Compound, Case, Functional, Remark, ¹⁷O NMR quadrupolar coupling parameter C_Q [MHz]
"InGaZnO4 (amorphous, low density, 4.75 g/cm³)", "O atom (bonded to 1 In, 1 Ga and 1 Zn; 3.87 Å from the defect) at interstitial H (charge -1; as a hydroxyl; nearest metals In at 2.5 Å, Zn at 2.6 Å, In at 2.8 Å, Zn at 2.8 Å and Zn at 2.8 Å)", LAK on r2SCAN geometries, "such values missed their lab check; a learned potential made the glass; metals trap two of the electrons, and in HSE06 such forms are almost never as stable as charge +1; includes a lasting rearrangement of the glass", 4.21